First-principles data

Cs4BrCl3 (Cmmm) | r2SCAN+rVV10 | ΔE(VB1–VB2): 0.00 eV